Q: What does LAK on r²SCAN geometries give for an In atom (bonded to 5 O; 3.51 Å from the defect) at interstitial H (charge -1; as H on metal; nearest metals Ga at 1.6 Å, Zn at 1.7 Å, In at 2.9 Å, Zn at 3.0 Å and Zn at 3.5 Å) in InGaZnO₄ (amorphous) (remark: such values missed their lab check, which had only other elements; a learned potential made the glass; usually not the lowest form at this charge; includes a lasting rearrangement of the glass)?
A: The C_Q(¹¹⁵In) is 318 MHz.